DFT results

When Si2H6 adsorbed on H-terminated Si(110) (one H per top-layer Si atom) (1.25 nm² cell, gas at 10 Pa) is calculated with transition-state theory on r2SCAN+rVV10 (remark: not checked against measurements), the log10 of the equilibrium fractional coverage by the intact molecule at 250 °C, ignoring reactions is -9.2.
We ran r2SCAN+rVV10 on (Ta_MoV_S) pair in suspended monolayer 2H-MoS2 and found that its most stable charge state for E_F at midgap is -1 e.
We ran transition-state theory on optB88-vdW//r2SCAN+rVV10 on the reaction Hf(NMe2)4 → Hf(NMe2)3* + NMe2* (Hf(NMe2)4 = tetrakis(dimethylamido)hafnium) at a full inhibitor layer of trimethoxy(phenyl)silane (bound by SiPh(OMe)3 → SiC9H13O3* + ½ H2; 1.3 per nm²) on clean W(110) (1.48 nm² cell, gas at 10 Pa) (remark: not checked against measurements; the product can fall back, so it assumes a further step that takes 1 s; with estimated vibrations) and found that its log10(net TOF / s⁻¹) at 150 °C, without competing reactions is -5.9, its log10(net TOF / s⁻¹) at 250 °C, without competing reactions is -7.9 and its log10(net TOF / s⁻¹) at 350 °C, without competing reactions is -9.8.
We ran r2SCAN+rVV10//rev-vdW-DF2 on CH3CCH adsorbed on Si-terminated IrSi(011) (axes b < a < c) (remark: the same calculation in rev-vdW-DF2 missed its lab check on binding energies) and found that its harmonic Gibbs free energy of adsorption at 10 Pa and 200 °C is -1.18 eV, its harmonic Gibbs free energy of adsorption at 10 Pa and 300 °C is -0.90 eV and its harmonic Gibbs free energy of adsorption at 10 Pa and 400 °C is -0.63 eV.
We ran B2GP-PLYP-D3(BJ)//ωB97X-D3(BJ) on the gas-phase dissociation APTES → CH3CH2OSi(CH2CH2)(OCH2CH3)2 + CH2NH2 (parent molecule: (3-aminopropyl)triethoxysilane) (remark: not checked against measurements) and found that its BDE(0 K) is 3.28 eV.
When MoO2I2 + H2O → MoO(OH)2I2 (addition, gas phase) is calculated with PBE0-D3(BJ)//ωB97X-D3(BJ) (remark: not checked against measurements), the Δ_rH(298 K) is -0.8 kJ mol⁻¹.
When the gas-phase dissociative electron attachment e⁻ + EtPO3H2 → CH3CH2PO2OH⁻ + H (parent molecule: ethylphosphonic acid) is calculated with CCSD(T)//ωB97X-D3(BJ) (remark: not checked against measurements), the thermochemical reaction threshold ΔE(0 K) is 0.81 eV.
When Mg substituting for Ga together with added H near the amorphous SiO2/amorphous InGaZnO4 interface (structural model 2) (3.9 Å into the amorphous InGaZnO4 from interface 1) is calculated with HSE06 (remark: one site in one model; shallow levels aren't counted), the stable charge state q at E_F = E_V (amorphous InGaZnO4) is 2 e and the defect charge state with the Fermi level at the conduction band edge of amorphous InGaZnO4 is 0.00 e.
When the reaction O-H* + MoF6 → O-MoF5* + HF on amorphous MoO3, OH coverage 4.1 nm⁻² (native MoOx model) (1.46 nm² cell) is calculated with HSE06-D3(BJ)//r2SCAN+rVV10 (remark: not checked against measurements; one patch of a glass that a learned potential made), the reaction energy to the fully separated products, referenced to the separated reactants is 0.02 eV.
We ran transition-state theory on ωB97M-V//PBE0-D3(BJ) on the gas-phase reaction Zn(OMe)2 + HF → ZnF(OMe) + MeOH (remark: not checked against measurements; the saddle lies below the separated products; the reactants first form a complex; the barrier from the reactants' complex may be much higher) and found that its log10 of the effective first-order rate constant in s⁻¹ for 100 Pa of coreactant at 400 °C is 6.6.
When the gas-phase reaction Pt(Me-amd)2 + H2O → Pt(OH)(Me-amd) + HMe-amd (Me-amd: N,N'-dimethylacetamidinato) is calculated with r2SCAN-D4//PBE0-D3(BJ) (remark: not checked against measurements; the saddle lies below the separated products; the barrier from the reactants' complex may be much higher), the H_TS − ΣH(separated reactants) at 298 K, one step is 60.2 kJ mol⁻¹.
When free-standing ML InSe containing one (SH)_Se center is calculated with HSE06 (remark: a carrier spreads over the cell; such sites, shapes and spins missed their lab check), the net spin polarization N_↑ − N_↓ in the 0 charge state is 1 μ_B.
When Al2BaGe2 [Pnma, no. 62] (r2SCAN structure, axes b < a < c) is calculated with HSE06 (remark: its Fermi surface is small, so slight doping could change this greatly), the average carrier speed at the Fermi level is 3.36 ×10⁵ m/s.
When a two-atom system of uncharged B and O in free space (lowest electronic state found, head-on collision, by centre-of-mass energy) is calculated with scalar-relativistic MP2 (remark: not checked against measurements), the distance of closest approach r_0 at E = 1 eV is 0.879 Å, the distance of closest approach r_0 at E = 3 eV is 0.858 Å, the distance of closest approach r_0 at E = 10 eV is 0.801 Å, the distance of closest approach r_0 at E = 30 eV is 0.701 Å, the distance of closest approach r_0 at E = 100 eV is 0.539 Å and the distance of closest approach r_0 at E = 300 eV is 0.3493 Å.
When an unsupported (101) thin film of I41/amd anatase TiO2 with a thickness of 4 metal-atom layers (2×1 cell, with 1 × (O replaced by 2 F) on each face per 39 Å² cell) is calculated with r2SCAN+rVV10 (remark: not checked against measurements), the surface energy σ (mean of both faces, relative to the crystal and free HF and H2O at 0 K) is 0.20 J m⁻², the energy of the exchange reaction between the bare film and HF, evolving H2O, per O replaced by 2 F (negative if exothermic) is -1.551 eV, the absolute vacuum-level difference between the two surfaces is 0.00 eV and the ionisation potential shift relative to the clean slab (measured from the bulk valence band maximum, averaged over the two faces) is 1.04 eV.
When polar orthorhombic (Pca21) Hf0.5Zr0.5O2 with Ge on 6.25% of the cation sites (clamped to the polar phase's (111) plane at +2% biaxial strain, in its own lowest orientation, one quasi-random Hf15Zr15Ge2O64 cell) is calculated with r2SCAN+rVV10, the average Bader charge of Ge is 2.52 e, the average Bader charge of Hf is 2.73 e, the average Bader charge of Zr is 2.69 e and the average Bader charge of O is -1.35 e.